Crystal & Symmetry & System & Theory & Remark & Result \\
\hline
Mg2Ga2SeS4 & P-3m1 & zinc incorporated on the gallium sublattice, in the growth that favours it most & r2SCAN+rVV10 with HSE06 band edges & - & defect formation energy with EF halfway between the VBM and CBM -0.19 eV \\
GeSb2Te4 & Pbam & (010) surface, ending in Te over Sb & r2SCAN+rVV10 & - & outward shift δz of outer Te atoms with respect to mid-slab 0.01 angstrom \\
LaRu3B2 & P6/mmm & (10-10) surface, terminated by B over 2 Ru and, on the other side, terminated by LaRu over B & r2SCAN meta-GGA & - & average surface energy of the two slab faces 2.14 J/m²; azimuthally averaged mean surface stress (tensile > 0) 1.2 N/m \\
monoclinic HfO2 & P21/c & strontium incorporated on the hafnium sublattice adjacent to lutetium incorporated on the hafnium sublattice & r2SCAN meta-GGA & the host may rearrange around Lu_Hf–Sr_Hf(-1) & (-1/-3) thermodynamic transition level above the valence band edge 0.87 eV \\
K6Pb2O5 & P-1 & (203) surface, terminated by PbO over K12Pb2O8, from the bulk band edges & r2SCAN meta-GGA & - & E_vac − E_CBM 0.72 eV \\
B0.222Al3.778C3 & R-3m & random-alloy phase & HSE06 hybrid DFT & - & calculated bandgap energy 2.22 eV \\
Ag2GaBSe4 & I-4 & (110) surface, ending in Se over AgB, from the bulk band edges & HSE06 hybrid DFT & - & E_vac − E_CBM 4.11 eV \\
cubic SrTiO3 & Pm-3m & Mo on Sr's site & DD-RSH-CAM & The perfect crystal gains by a distortion that a defect or a carrier set off in another calculation, so it is probably unstable at 0 K, and these numbers are for the undistorted form & (+3/+2) thermodynamic transition level above the valence band edge 2.04 eV; (+3/+2) thermodynamic transition level below the conduction band edge 2.22 eV \\